Calculated properties

[transition-state theory on optB88-vdW//r2SCAN+rVV10] bare TiN(100) slab, reaction [C2H6N]* + Mo(PhEt)2 → [C2H6N]Mo(PhEt)* + PhEt (Mo(PhEt)2 = bis(ethylbenzene)molybdenum) at a full inhibitor layer of bis(dimethylamino)dimethylsilane (bound by SiMe2(NMe2)2 → SiC4H12N* + C2H6N*; 1.1 per nm²), less one molecule per cell,, 1.78 nm² cell, gas at 10 Pa (remark: not checked against measurements; from a constrained structure, not a true saddle; its electronic state is in doubt; the true top may be higher; with estimated vibrations): log10 of the rate constant of the reaction from the adsorbed state in s⁻¹ (250 °C) = -8.2
[ωB97M-V/C-PCM//B3LYP-D4] aqueous-phase reaction of HF, aided by H3O⁺, with the silicon nitride model compound SiF3-NHSi(OH)3 to break the Si–N bond, 3 further explicit waters, etchant at 1 mol/L, its parts already together, associative path (remark: this method missed its lab check; the change with temperature is unreliable; ωB97M-V's Si-N barriers are far below those from measured etch rates): log10 of the Eyring rate per bond in s⁻¹ (80 °C, 1 mol/L of preassociated etchant) = 4.4